Simulation summary

cubic HfTiMoPd in #216; PET-OMat-S (machine-learned potential); speed of sound (longitudinal, polycrystalline) 4.831 km/s; S-wave velocity of the polycrystalline material 2.451 km/s; Debye temperature Θ_D from the average sound velocity 318.9 K